First-principles data

crystal & symmetry & case & functional & remark & result \\
\hline
reaction Mo(N(CH3)2)4* + H* → Mo(N(CH3)2)3* + HN(CH3)2* on Mo(321) & - & - & RPBE//rev-vdW-DF2 & this method puts whole depositions too far uphill & surface reaction energy ΔE, each adsorbate in its own cell -1.29 eV \\
an O vacancy with added N near the interface of amorphous Al2O3 on amorphous In3GaZn2O8 & - & 0.6 Å into the amorphous In3GaZn2O8 from interface 2 & HISS & one site in one model; a lower structure may be missing; includes a wider rearrangement of the stack; not checked against measurements & nitrogen binding energy (positive when bound, relative to the free atom) for a charge-conserving reaction at q = +2 2.61 eV; detachment energy of nitrogen as a free atom when the Fermi level lies at the valence band edge of amorphous In3GaZn2O8 4.59 eV; energy required to remove the N atom to a free atom, with the Fermi level at midgap of amorphous In3GaZn2O8 3.00 eV \\
(2×1)-reconstructed Si(100) surface with one Si–NH2 and one Si–H per dimer, all Si–NH2 on the same side of the row & - & surface Si atom (bonded to N and 2 Si, and to O of the adsorbate; 1.5 Å below the adsorbate-free surface's top heavy atom) beside reacted H2O2 (split into H2O (with no bond to the surface) and O (on Si)), at a coverage of 0.85/nm² & r2SCAN+rVV10 & other products may be lower & r(Si-N) 1.71 Å; shortest Si–Si bond 2.35 Å; maximum Si–Si bond length 2.38 Å; length of the Si-O bond to the adsorbed species 1.66 Å \\
monoclinic HfO2 & - & Sc-for-Hf substitution (ScHf), charge state -1 & DFT (r2SCAN) & - & average partial charge from Bader analysis of 2 oxygen atoms 2.1 Å away from the defect center -1.29 e; average Bader charge of 2 O atoms 2.2 Å from the defect center (lower-valued of 2 types at that distance) -1.35 e; O QTAIM charge (single atom, 2.2 Å from the defect centre, higher-valued of 2 site types there) -1.29 e; average partial charge from Bader analysis of 2 oxygen atoms 2.3 Å away from the defect center -1.35 e; net Bader charge of one hafnium atom located 3.3 Å from the centre of the defect 2.64 e; average partial charge from Bader analysis of 5 hafnium atoms 3.4 Å away from the defect center 2.65 e \\
gas-phase dipolar dissociation e⁻ + ClO3F → ClO2F⁺ (ion–neutral complex) + O⁻ + e⁻ & - & - & CCSD(T)//ωB97X-D3(BJ) & not checked against measurements & thermochemical onset at 0 K 13.06 eV \\
one Ir atom adsorbed on the W(110) slab with an applied equibiaxial tensile strain of 3% & - & - & RPBE & not checked against measurements & lowest hopping diffusion barrier 0.779 eV \\
an O vacancy near the interface of SiO2 on Si(110) & - & 0.2 Å into the amorphous SiO2 from interface 1, at a site bonded to 2 Si & hybrid DFT (HSE06) & one site in one model; one charge is only metastable; this method missed its lab check; includes rebonding & energy level above the valence band of silicon for a vertical change of charge state from +1 to 0 1.08 eV; ionic relaxation energy in charge state 0 after a vertical transition from charge state +1 2.70 eV; ΔQ (+1/0) 13.7 amu^½ Å \\
otherwise clean Si0.5Ge0.5(001)(2×1) of an unrelaxed epilayer lattice-locked to silicon, −2.0% biaxial strain & - & reaction Cl* + H* → HCl(g) (recombinative desorption) at the two atoms of one dimer (Ge-Cl and Ge-H), 2.36 nm² surface cell & HSE06-D3(BJ)//r2SCAN+rVV10 & r2SCAN+rVV10 missed its lab check on barriers; one random arrangement of the alloy; the reference surface relaxed to a lower form & activation energy barrier (E_a) 1.71 eV; reverse reaction barrier relative to the adsorbed product state 0.13 eV; effective energy barrier including the desorption step (largest climb from any state to any later state) 1.82 eV \\
V_O containing one H in amorphous In_1Ga_2Zn_1O_x & - & - & hybrid DFT (HSE06) & a learned potential made the glass; not checked against measurements; in r2SCAN it would probably ionise first at some sites & site-to-site spread (SD) of the lowest single-jump barrier, metal-site H to OH, q = +1 0.29 eV; standard deviation of the minimum single-jump activation energy across sites (H hopping among metals, charge +1) 0.45 eV \\
beta-Si3N4 & - & As-for-Si substitution (AsSi), overall spin moment 1 μB when the defect charge is 0, 0 μB when it is -1, metastable arrangement when it is -1 & DFT (r2SCAN) & one charge is never the lowest (negative U); one vibration describes it poorly; such barriers missed their lab check, and real ones can be far lower & classical barrier for electron capture at charge state 0 (configuration-coordinate diagram) 0.61 eV; non-radiative electron-capture barrier by Marcus theory, starting from charge state 0 0.16 eV; height of the crossing point above the initial-state minimum in the configuration coordinate diagram, hole capture at q = -1 0.85 eV; Marcus barrier for valence-band hole capture by the -1 charge state 0.52 eV \\
reaction dmap* → CH3N(CH3)CH2C(CH3)O* + H* on Ni-terminated δ-Ni2Si(100) (axes b < a < c) & - & dmap: 1-dimethylamino-2-propoxide & harmonic transition-state theory on RPBE//rev-vdW-DF2 & - & lg(k_fwd/s⁻¹) at 200 °C 2.0; lg(k_fwd/s⁻¹) at 300 °C 4.0; lg(k_fwd/s⁻¹) at 400 °C 5.4; common logarithm of the rate constant of the back reaction in s⁻¹ per site, at 300 °C and unit coverages 5.8 \\
gas-phase negative ion formation via e⁻ + HfCl3(NC4H8) → HfCl2(NC4H8)⁻ + Cl & - & ligand: pyrrolidino & r2SCAN-D4//ωB97X-D3(BJ) & not checked against measurements & thermochemical onset at 0 K 4.66 eV \\
the reaction Ir(cod)(Cp)* + O* → Ir(cyclo[CCHCHCHCH])(cod)* + OH* on Ir(211) & - & cod: 1,5-cyclooctadiene & harmonic transition-state theory on optB88-vdW//rev-vdW-DF2 & the same calculation in rev-vdW-DF2 missed its lab check on barriers & log10 of the forward rate constant in s⁻¹ at 200 °C, per site at unit coverages -0.1; log10 of the forward rate constant in s⁻¹ at 300 °C, per site at unit coverages 2.2; log10 of the forward rate constant in s⁻¹ at 400 °C, per site at unit coverages 3.8; common logarithm of the rate constant of the back reaction in s⁻¹ per site, at 300 °C and unit coverages -22.0 \\
bare (001) surface of C54-TiSi2 & - & surface Ti atom (bonded to 7 Si, and to O of the adsorbate; 0.1 Å above the adsorbate-free surface's top heavy atom; one of 2 alike) beside intact adsorbed RuO4, at a coverage of 0.64/nm² & r2SCAN ΔSCF on r2SCAN+rVV10 geometries & its lab check passed, but had no case like this; the thin slab distorts; the surface is metastable, as it has a lower form; partly dissociated, with a bond stretched by over 18%; at best metastable, as a reacted form is lower; a bond of the surface opens & Ti 2p3/2 binding energy shift relative to the substrate peak 0.81 eV; initial-state component of the Ti 2p3/2 binding energy shift with respect to the substrate line 0.93 eV; Ti 2p3/2 final-state shift vs. the substrate line -0.12 eV \\
the gas-phase dissociative ionization e⁻ + WF5(OiPr) → WF4(OiPr) + F⁺ + 2 e⁻ & - & - & PBE0-D3(BJ)//ωB97X-D3(BJ) & not checked against measurements & thermochemical onset at 0 K 22.35 eV \\
gas-phase reaction Hf(CH3O)3Cp + Si(OH)(CH3)(OSiH3)2 → Hf(OSi(CH3)(OSiH3)2)(CH3O)2Cp + CH3OH & - & second reactant: a molecular model of a silanol beside a methyl; surface modeled: a low-k organosilicate & PW6B95-D3(BJ)//ωB97X-D3(BJ) & not checked against measurements & H(products) − H(reactants) at 298 K -42.0 kJ/mol \\
wurtzite GaN & P63mc & Ge on Ga's site next to interstitial H, net spin 1 μB at charge +1 and 0 μB at charge 0, in a metastable form at charge 0 & DFT (r2SCAN) & one charge is never the lowest (negative U); the pair isn't bound at some charges; such barriers missed their lab check, and real ones can be far lower & classical barrier for electron capture at charge state +1 (configuration-coordinate diagram) 0.03 eV; non-radiative electron-capture barrier by Marcus theory, starting from charge state +1 0.03 eV; height of the crossing point above the initial-state minimum in the configuration coordinate diagram, hole capture at q = 0 0.50 eV; Marcus barrier for valence-band hole capture by the 0 charge state 0.47 eV \\
interstitial C at the Σ7 (321)[-111] symmetric tilt grain boundary in CsCl-type RuAl & - & one impurity atom per 1.00 nm² & RPBE & not checked against measurements & E_seg,min (bulk interstitial reference in RuAl, negative = bound) -1.15 eV \\
amorphous InGaZnO4 with a low mass density of 4.75 g cm⁻³ & - & O atom (neighbours Zn at 2.01 Å (which has 4 O), Ga at 2.02 Å (3 O), In at 2.21 Å (5 O), In at 2.21 Å (4 O); 2.51 Å from the defect) at an O vacancy (charge 0; the missing O was bonded to 2 In and 1 Ga; nearest metals Ga at 1.4 Å, In at 1.7 Å, In at 2.3 Å, Ga at 3.3 Å and Zn at 3.8 Å) & DFT (r2SCAN) & not checked against measurements; a learned potential made the glass; with the core hole its sign may differ & initial-state O 1s core-level binding energy shift relative to the O average in the defect-free film 0.46 eV; O 1s binding energy shift in the initial-state approximation, relative to the same atom without the defect 0.34 eV \\
the gas-phase dissociation SnEt3 → SnEt2 + C2H5 & - & - & ωB97M-V//ωB97X-D3(BJ) & not checked against measurements & 0 K bond dissociation energy 1.53 eV \\
interstitial H in amorphous In-Zn oxide (In:Zn = 1:5) & - & 150-atom sample no. 4 & hybrid DFT (HSE06) & a learned potential made the glass; not checked against measurements; the RPA puts such levels lower in energy & E_c − E(+1/-1) between the ground-state sites of the two charge states (q = -1: hydride only) -0.90 eV; +1/-1 transition level depth below the conduction band edge, from the global-minimum site of each charge state -0.78 eV \\
amorphous In-Ga-Zn-O (In:Ga:Zn = 2:1:1) & - & H atom (of a hydroxyl; nearest O at 0.985 and 1.73 Å; its O has Zn at 1.98 Å (which has 5 O), In at 2.06 Å (5 O)) at interstitial H (charge +1; as a hydroxyl; nearest metals Zn at 2.5 Å, In at 2.5 Å, In at 2.6 Å, Ga at 2.7 Å and In at 3.1 Å) & HSE06 on r2SCAN geometries & such values missed their lab check, which had only other elements; a learned potential made the glass & NQCC C_Q for ²H 0.226 MHz; EFG tensor asymmetry 0.10 \\
GaAuLi2 & F-43m & DFT-r2SCAN optimised crystal structure & HSE06 + Boltzmann transport with a constant mean free path & not checked against measurements & transverse orbital magnetoresistance Δρ/ρ at Bλ = 100 T nm (averaged over three axes) 0.38 %; transverse orbital magnetoresistance Δρ/ρ at Bλ = 1000 T nm (averaged over three axes) 15 %; longitudinal Lorentz-force magnetoresistance Δρ/ρ_0 (three-axis mean, B × mean free path = 100 T nm) 0.29 %; longitudinal Lorentz-force magnetoresistance Δρ/ρ_0 (three-axis mean, B × mean free path = 1000 T nm) 9.0 % \\
Cu & Fm-3m & pair of substitutional chlorine (replacing copper) and interstitial oxygen atoms, supercell of 108 sites, pair distance 3.53 Å, 1 shared host neighbour, O with 6 neighbouring Cu & RPBE on rescaled r2SCAN geometries & not checked against measurements & E_bind (> 0 attractive, < 0 repulsive) 0.053 eV \\